Simulation summary

crystal & symmetry & functional & λ_dip (reflectance) [nm] & dip reflectance [%] \\
\hline
intermetallic Ca₃Rh₂Sn₇ & #65 & r2SCAN & 520 & 47 \\